Simulation summary

CoCsBr3 (P63/mmc, hexagonal) was studied in r2SCAN+rVV10 (remark: the magnetic order is undecided), where its magnetization M equals 0.6 μB/atom.
A (001)-oriented surface of Ba2SiB2F14 (P1, triclinic) was studied in r2SCAN meta-GGA, where its surface energy equals 0.2 J/m2.
Within the learned potential PET-MAD, at its own relaxed structure and not DFT's, ScGaRhTe5 (C2/m) is found to have a V0 (MLIP-relaxed structure) of 28.95 A^3/atom, a formation energy ΔEf with structures relaxed and evaluated by a machine-learned interatomic potential of -0.676 eV/atom and a ΔE_MLIP vs. competing phases (all phases MLIP-relaxed) of 97 meV per atom.
Within HSE06 hybrid DFT, OsCuCa3O6 (R-3c, rhombohedral) is found to have a calculated E_gap of 2.1 eV.
Within r2SCAN meta-GGA, the (111) surface of L12 Mn3Ir (Pm-3m) is found to have a workfunction of 4.7 eV.
K3SrF5 (P21/m) was studied in r2SCAN meta-GGA, where its volume per atom equals 18 A^3/atom.
Sc5C2 (R-3m, rhombohedral) was studied in r2SCAN meta-GGA, where its crystal density equals 3.07 g cm⁻³, its energy above the lowest-energy combination of other phases equals 106 meV per atom, its crystal binding energy relative to isolated atoms equals 5.44 eV/atom and its DOS(EF) equals 0.68 per eV per atom.
Nb2ZrO6 (P21/c, monoclinic) was studied in HSE06 hybrid DFT, where its calculated E_gap equals 1.4 eV.
VScO4 (P21/c, monoclinic) was studied in r2SCAN meta-GGA, where its crystal density equals 3.44 g cm⁻³, its energy above the lowest-energy combination of other phases equals 27 meV per atom and its crystal binding energy relative to isolated atoms equals 6.45 eV/atom. In experiments on VScO4 (I41/amd), the density is 3600 kg/m³.
Within r2SCAN+rVV10, Pd3Te4 (P-3m1) is found to have a calculated E_gap of 0.0 eV. When Pd1.5Te2 (alloy) is measured, the band gap is 0 eV (a metal, no gap).
ZnCr3B (Cmcm, orthorhombic) was studied in r2SCAN meta-GGA, where its largest local moment equals 2.65 μ_B, its magnetization equals 0.33 T and its magnitude of the spin polarisation P at the Fermi energy equals 52 %.
ordered Sn0.25Ge0.5Si0.25 (P-3, trigonal) was studied in r2SCAN meta-GGA, where its enthalpy of formation equals 0.1 eV/atom.
Within r2SCAN meta-GGA, alpha-AgSbS2 (C2/c, monoclinic) is found to have an enthalpy of formation of -0.3 eV/atom. Measurements on AgSbS2 (phase not stated) find a formation enthalpy of -103 kJ/mol (298 K, EMF).
Within r2SCAN+rVV10, BPTeSe3 (P1, triclinic) is found to have a volume per atom of 27 A^3/atom.
VFe2O5 (Cmc21, orthorhombic) was studied in r2SCAN+U, where its crystal density equals 4.48 g cm⁻³ and its energy above the lowest-energy combination of other phases equals 48 meV per atom.
Within r2SCAN+U, RuMnLiO4 (P3121, trigonal) (element: Li) is found to have an average binding energy per Li atom of 3.80 eV, an average open-circuit voltage (OCV) for full lithium removal of 3.80 V, a volume change upon lithium uptake relative to the lithium-free structure of 2.3 %, a ΔE vs. competing phases (all Li extracted) of 178 meV per atom and a maximum strain on full Li extraction of 1.0 %.
Within r2SCAN meta-GGA, TaInO2 (P63/mmc, hexagonal) is found to have an enthalpy of formation of -1.9 eV/atom.
Within r2SCAN+U, Ga2Ni2O5 (C2/m, monoclinic) is found to have an enthalpy of formation of -1.8 eV/atom.
Within r2SCAN meta-GGA, Cd7CoCr22S40 (Cm) is found to have an energy above the lowest-energy combination of other phases of 32 meV per atom.
Within PBEsol+DMFT at 600 K with a fixed double counting, paramagnetic, PdVGe (Pnma, orthorhombic) (double counting: fixed, bands: pbesol, kelvin: 600) is found to have an energy gap from paramagnetic DMFT of 0.0 eV, a DMFT mass enhancement of 2.77, a DMFT Sommerfeld coefficient Cel/T per formula unit of 21.0 mJ/(mol K²), a largest long-lived local moment along one axis in paramagnetic DMFT of 1.51 μ_B and a largest DMFT instantaneous local moment m_inst along the spin quantisation axis of 2.42 μ_B.
Within r2SCAN+U, Ni2SiO5 (P21/c, monoclinic) is found to have an enthalpy of formation of -1.6 eV/atom.
Zr15N16 (Im-3m, cubic) was studied in r2SCAN meta-GGA, where its modulus of elasticity in shear equals 155 GPa and its elastic modulus equals 385 GPa.
Within r2SCAN+U, HfNi2BaO6 (Pmm2, orthorhombic) is found to have an enthalpy of formation of -2.3 eV/atom.
CuAsO3 (C2/m, monoclinic) was studied in r2SCAN meta-GGA, where its enthalpy of formation equals -1.0 eV/atom.